compound & case & method & remark & ΔEB(Ru 3d5/2) relative to the substrate line [eV] \\
\hline
clean RuAl(110) & surface Ru atom (bonded to H, 6 Al and 4 Ru, and to C of the adsorbate; 0.1 Å above the adsorbate-free surface's top heavy atom; one of 2 alike) beside reacted InMe3 (split into CH3In (on Al and Ru) and 2 × CH3 (on Al and Ru)), coverage 1.00 per nm² & RPBE ΔSCF on r2SCAN+rVV10 geometries & its lab check passed, but had no case like this; other products may be lower & 0.10 \\